DFT results

DFT (LDA) gives CaAuAgIn (110) (space group F-43m) (4.9-Å-thick slab) a density of states N(E) averaged over approximately EF ± 0.2 eV of 0.565 states/eV per atom.
DFT-PBEsol gives a neutral Ge interstitial (Ge_i) in AuCu2GeTe4 (space group I-42m) (relative to the pure elements, supercell of 32 atoms) a defect formation energy of 0.5 eV.
DFT (LDA) gives the (110) surface of SrMgGe3 (space group Cmcm) (8.5 Å film) (remark: doubtful: it includes the strain energy of another functional's geometry) a surface energy of 0.9 J m-2.
DFT-r2SCAN predicts that TaNb2Mo3Co15Pt3 (space group P1) (remark: doubtful) has a ΔHf of -0.1 eV/atom.
DFT-PBEsol gives a neutral Cs antisite on the K site (Cs_K) in Cs3KCl4 (space group Cmmm) (relative to the pure elements, supercell of 32 atoms) a defect formation energy of -0.1 eV.
DFT-PBEsol predicts that a neutral Ga vacancy (site 2 of 3) in Ga6PAs5 (space group P-4m2) (24-atom cell, from the pure elements) has a defect formation energy of 3.3 eV.
optB88-vdW gives Ca4IrCu (space group C2/c) a theoretical band gap of 0.0 eV.
vdW-DF2 predicts that a Co-for-Cu substitution (Co_Cu) (12-fold site) in Hf3Cu4Si2 (space group P-62m) (1 out of 12) has a density of states N(E) averaged over approximately EF ± 0.4 eV of 0.399 states/eV per atom.
DFT-PBEsol predicts that CoNi2Cu (space group R-3m) (remark: without LO-TO splitting) has a highest Γ-point phonon frequency of 298 cm⁻¹.
r2SCAN+SOC predicts that TiTaMo2 (space group Cmcm) has an atomic volume of 16 A^3/atom.
DFT-HSE06 predicts that a C-for-N substitution (C_N) in Zr3GeN (space group Cmcm) (1 out of 6) has a density of states N(E) averaged over approximately EF ± 0.4 eV of 0.369 states/eV per atom.
DFT-r2SCAN gives a two-dimensional structure of AsP3 (space group Pm) (thickness of 3 layers) a theoretical band gap of 1.0 eV.
PET-OMat-S+D3(BJ) (machine-learned potential) predicts that a Cu-for-Cd substitution (Cu_Cd) in Mg2CdZnS4 (space group I-42m) (1 out of 4) has a substitution energy of 1.5 eV.
r2SCAN+SOC gives a neutral Ir-on-Hf antisite in ScHfIrRh (space group F-43m) (32-atom cell) a density of states N(E) averaged over approximately EF ± 0.4 eV of 0.573 states/eV per atom.
DFT-r2SCAN gives Pt5Pd4 (010) (space group Immm) (8.3-Å-thick slab) a density of states N(E) averaged over approximately EF ± 0.2 eV of 2.032 states/eV per atom.
DFT-r2SCAN predicts that Pb4SnS2Se3 (010) (space group Cm) (6.4-Å-thick slab) has an average nearest-neighbour interatomic distance of 2.685 angstrom, a slab thickness between the outermost nuclei of 4.279 angstrom and a shortest interatomic contact of 2.401 angstrom.
DFT-HSE06 gives a neutral Al antisite on the P site (Al_P) (next to 1 Al and 3 In) in In2Al3P4Sb (space group Cm) (relative to the pure elements, supercell of 30 atoms) (remark: doubtful: it includes the strain energy of another functional's geometry) a defect formation energy of 3.5 eV.
DFT-HSE06 predicts that Ti7Ni3 (space group P6_3mc) (remark: doubtful: it includes the strain energy of another functional's geometry) has a ΔHf of -0.2 eV/atom.
DFT-HSE06 gives a neutral Al antisite on the Pt site (Al_Pt) in YPtZnAl2 (space group I4mm) (relative to the pure elements, supercell of 25 atoms) (remark: doubtful: it includes the strain energy of another functional's geometry) a defect formation energy of 1.9 eV.
r2SCAN+rVV10 predicts that IrRh2CoAl4 (11-20) (space group R-3m) (10.4-Å-thick slab) (remark: doubtful: it includes the strain energy of another functional's geometry) has a surface energy of 2.4 J m-2.
PBEsol+DMFT predicts that Fe6CoPt (space group I4/mmm) has a largest screened d-shell local moment in the paramagnetic phase of 2.277 μB and a maximum equal-time d-shell moment of 2.599 μB.
DFT-PBEsol gives HgSbP (11-20) (space group P3m1) (5.8-Å-thick slab) a surface energy of 0.4 J m-2.
HISS+SOC predicts that Rb2PtTe2 (space group Immm) has a theoretical Eg (direct) of 2.505 eV.
DFT-r2SCAN predicts that a La-for-Ti substitution (La_Ti) in anatase titanium dioxide (1 out of 10) has a net μ_spin per cell of 1 μB and a maximum site-projected spin moment of 0.202 μB.
DFT-r2SCAN predicts that a neutral Cu-site vacancy (V_Cu) in Sc2PdCu (space group Fm-3m) (32-atom simulation cell) has a density of states N(E) averaged over approximately EF ± 0.4 eV of 0.693 states/eV per atom.
DFT-PBEsol predicts that VMoRu (100) (space group P4/nmm) (4.5-Å-thick slab) has a theoretical band gap of 0.0 eV.
r2SCAN+rVV10+SOC predicts that a Ta-for-vanadium substitution (Ta_V) in NbVCu2Ge4 (space group P4mm) (1 out of 4) has a density of states N(E) averaged over approximately EF ± 0.4 eV of 0.264 states/eV per atom.
DFT-r2SCAN predicts that the (100) surface of SrPt2CuGa (space group I-4m2) (6.3 Å film) has an average nearest-neighbour interatomic distance of 2.612 angstrom, a slab thickness between the outermost nuclei of 4.407 angstrom and a shortest interatomic contact of 2.451 angstrom.
DFT-HSE06 predicts that a (110) surface slab of Fe5O8 (roughly 10 angstroms thick) has a maximum site-projected spin moment of 4.064 μB.
r2SCAN+SOC gives a Ti-for-Hf substitution (Ti_Hf) (site 3 of 5) in Hf5ZrC3N3 (space group P3m1) (1 out of 15) a density of states N(E) averaged over approximately EF ± 0.4 eV of 0.214 states/eV per atom.
DFT-PBEsol gives Si substituting for Ge in Ba5SnGe2 (space group Fmmm) (1 in 8) a density of states N(E) averaged over approximately EF ± 0.4 eV of 0.599 states/eV per atom.
DFT-HSE06 gives CsRbBr2F2 (100) (space group I4mm) (6.2-Å-thick slab) a conduction band minimum below the vacuum level of 2.9 eV.